Calculated properties

| Crystal | Space group | Method | Remark | Result |
|---|---|---|---|---|
| SrMnF4 (strontium manganese fluoride) | I4_1/a | r2SCAN+U | elastically unstable | stiffness coefficient c16 -40.1 GPa |
| NaMg2IO6 | Pnnm | DFT-r2SCAN | - | stiffness coefficient c44 75.0 GPa; stiffness coefficient c55 77.4 GPa; stiffness coefficient c66 66.7 GPa |